Computed values

r2SCAN + Boltzmann transport with a constant relaxation time run on Ba4Bi3 (I-43d, no. 220), r2SCAN-relaxed structure (remark: this method missed its lab check on Hall coefficients for a constant mean free path; without dispersion, so weakly bound layers or chains may lie too far apart) finished: ordinary Hall coefficient for ωcτ ≪ 1 at 295 K (RH < 0 for electrons) = 49.6 ×10⁻¹⁰ m³/C
HISS run on α-Al2O3, Al-site Ru (Ru_Al), total magnetic moment 3 μB for q = +2 and 2 μB for q = +1 finished: ΔQ in the one-dimensional configuration coordinate diagram (+2/+1) = 0.96 amu^½ Å, largest atomic displacement between the +2 and +1 charge states = 0.09 Å
LAK + defect scattering theory run on TiSi2 (Fddd, no. 70), Si-site Hf (Hf_Si), axes labelled so that c > b > a (remark: not checked against measurements) finished: orientationally averaged specific residual resistivity (dilute limit) = 29.3 μΩ cm per at.%
r2SCAN+SOC run on L12 NaPb3, r2SCAN-relaxed structure finished: ρ₀λ product (constant mean free path approximation) = 13.6 ×10⁻¹⁶ Ω m²
HSE06-D3(BJ)//r2SCAN+rVV10 run on F-terminated m-HfO2(-111) (18.3 F nm⁻²), reaction Hf(hfac)2* + 2 F* → Hf vacancy + HfF2(hfac)2(g) at a top Hf atom (originally bonded to already come out onto the surface, 6.3 Å from its site, and has 6 F), reconstructed surface, 1.31 nm² cell (remark: not checked against measurements; crowded by its periodic images; the surface has many rebuilt forms, and lower ones may exist; the surface is metastable, as it has a lower form) finished: desorption energy of the etching product = 3.46 eV
rev-vdW-DF2 run on reaction cyclo[C(CH2CH3)CH2CH2CHCH]* → EtCpH* + H* on Ru(10-11), EtCpH: 1-ethylcyclopentadiene (remark: this method missed its lab check) finished: Ea from the adsorbed reactant = 0.12 eV
r2SCAN-D4//ωB97X-D3(BJ) run on the gas-phase dissociative ionization e⁻ + tBuF → CH3CF(CH2)CH3 + H⁺ + 2 e⁻, parent molecule: tert-butyl fluoride finished: 0 K thermochemical limit for the reaction = 17.76 eV
r2SCAN+rVV10 on rescaled r2SCAN geometries run on ZrSi2 (Cmcm, no. 63), V_Zr–H complex, 1 Si and 1 Zr around the H atom, energy to form the vacancy counted, H2 gas as the H source, removed Zr placed in a pure Zr reservoir (remark: not checked against measurements) finished: heat of solution without zero-point correction = 4.21 eV
r2SCAN-D4/SMD//B3LYP-D4 run on aqueous cleavage of the Si-As bond of SiH2(OH)-AsH2 (a cluster model of arsenic-doped silicon) by HF2⁻, associative attack at 1 molar etchant, with 3 more water molecules included explicitly (remark: this method missed its lab check; the change with temperature is unreliable) finished: log₁₀(k_TST/s⁻¹) per bond (80 °C, [etchant] = 1 M) = 5.2
a mean-field microkinetic model on rev-vdW-DF2 (worse than guessing on published processes) run on three-step thermal ALD of Ir on Ir(111) (CpIr(ethylene)2 → NH3 → H2), doses: 10 Pa for 2 s then 100 Pa for 10 s then 100 Pa for 10 s, with 5 s purges (remark: this model missed its lab check; the model has no sink for the precursor's carbon, so any that stays limits growth; self-limited growth) finished: net Ir deposition per ALD cycle at 400 °C = 1.9 atoms/nm²
LAK on r2SCAN geometries run on amorphous In-Zn oxide (In:Zn = 1:3), Zn atom (bonded to 4 O; 3.96 Å from the defect) at an O vacancy holding one H (charge -1; as H on metal; the missing O was bonded to 1 In and 3 Zn; nearest metals Zn at 1.5 Å, Zn at 1.8 Å, In at 2.0 Å, Zn at 2.5 Å and Zn at 3.1 Å) (remark: such values missed their lab check; a learned potential made the glass; it may ionize in a larger cell; metals trap two of the electrons, and in HSE06 such forms are almost never as stable as charge +1; the sign means little, as η is near 1) finished: ⁶⁷Zn C_Q = 12.5 MHz
r²SCAN run on amorphous multicomponent oxide with In, Ga and Zn cations in a mole ratio of 5:1:6, 8 non-hydroxyl O atoms (those within 4 Å of the defect) at interstitial H (charge -1; as a hydroxyl; nearest metals In at 2.6 Å, Zn at 2.6 Å, In at 2.7 Å, Zn at 2.7 Å and In at 2.8 Å) (remark: not checked against measurements; a learned potential made the glass; the structure isn't a minimum in HSE06; it may ionize in a larger cell; metals trap two of the electrons, and in HSE06 such forms are almost never as stable as charge +1; without the cell's charged background, about 0.2 eV higher per unit of positive charge) finished: average defect-induced change in the initial-state O 1s binding energy of the same atoms = -0.02 eV
r2SCAN on HSE06 geometries run on diamond cubic Si (Fd-3m), interstitial Fe, charge +1, spin 3/2, about C3v symmetry, nucleus: Si with 4 Si at 2.35 to 2.42 Å and 1 Fe at 2.43 Å, 2.43 Å from the atom with the most spin, mean of 3 alike (remark: the isotropic part lacks core polarization) finished: isotropic hyperfine constant a(²⁹Si) = -4.74 MHz, ²⁹Si anisotropic hyperfine parameter b (with A∥ = a + 2b) = 1.64 MHz
ωB97X-D3(BJ) run on the gas-phase reaction MoF6 + cyclo[NHSiH2NHSiH2] → Mo(cyclo[NSiH2NHSiH2])F5 + HF, second reactant: a molecular model of a silazane ring of two Si; surface modeled: silicon nitride finished: d(Mo-F) for the reacting bond of reactant 1 = 1.82 Å, Mayer bond order of the reacting Mo-F bond in the first reactant = 0.97, Mo partial charge in the first reactant (Hirshfeld scheme) = 1.15 e
HSE06 run on all-amorphous HfO2-on-Al2O3 stack, Al atom (bonded to 4 O at 1.71 to 1.72 Å; 2.2 Å from the defect's centre; 1.5 Å into the amorphous Al2O3 from the interface) at an O vacancy (charge +2; 1.9 Å into the amorphous Al2O3 from the interface) in a stack (remark: one small model of the interface; includes a wider rearrangement of the stack) finished: IAO-derived net atomic charge q(Al) in the ground state = 1.31 e
ωB97M-V/SMD//B3LYP-D4 run on splitting of the Ge–Ge bond of the SiGe model cluster Ge(SiH3)2(OH)-GeH3 in water with HF2⁻ as the etching species, microsolvated by 3 additional H2O, c(etchant) = 1 mol/L, direct path without an adduct (remark: this method missed its lab check) finished: relative electronic energy of the product complex (separated reactants set to zero) = -47.4 kJ mol⁻¹